formula & symmetry & system & theory & result \\
\hline
TaW & Cmmm, #65 & (010) facet, t_film = 4.6 Å & PET-OMAD-S (machine-learned potential) & E_surf 2.90 J/m2 \\
TiNb2Al9 & C2/m, #12 & neutral Al vacancy (VAl) (site 2 of 5), supercell of 36 atoms & DFT (PBEsol) & average outward movement of the atoms coordinating the defect site -0.056 Å; largest displacement of a host atom 0.172 Å \\
ZrNbF6 & Fm-3m, #225 & neutral Zr antisite on the Nb site (ZrNb), pure-element reservoirs, 32-atom supercell & PET-MAD-S 1.6 (machine-learned potential) & ΔEf -3.31 eV \\
ordered In0.5Ga0.5N & Pmn2_1, #31 & (100) facet, t_film = 5.1 Å & PBE+D3(BJ) & ionization energy 5.33 eV \\
ordered Sn0.5Ge0.5O2 & P-42_1m, #113 & (100) facet, t_film = 4.6 Å & optB88-vdW & calculated electronic band gap 2.32 eV \\
GaAl2B2As5 & Imm2, #44 & neutral As vacancy (VAs) (next to 2 B and 2 Ga), supercell of 50 atoms & HSE06 hybrid DFT & total magnetic moment per cell 1 μB; highest spin moment of any atom 0.169 μB \\
TiPtGe2 & Pmn2_1, #31 & (100) facet, t_film = 3.7 Å & DFT (PBEsol) & avg. NN distance rNN 2.466 Å; vertical distance between the film's topmost and bottommost nuclei 2.029 Å; minimum atomic pair distance r_min 2.441 Å \\
CsRbSnF6 & P3m1, #156 & (11-20) facet, t_film = 9.3 Å & PET-MAD-S 1.6+D3(BJ) (machine-learned potential) & E_surf 0.45 J/m2 \\